Simulation summary

Task: estimate the LAK on r²SCAN geometries result for an O atom (bonded to 2 In and 2 Ga; 2.61 Å from the defect) at an O vacancy holding one H (charge +1; as H on metal; the missing O was bonded to 1 In, 1 Ga and 1 Zn; nearest metals Ga at 2.0 Å, In at 2.3 Å, Zn at 2.5 Å, Ga at 2.8 Å and Ga at 3.2 Å) in amorphous-phase InGaZnO₄ (remark: such values missed their lab check; a learned potential made the glass).
Answer: nuclear quadrupole coupling constant C_Q of ¹⁷O 2.38 MHz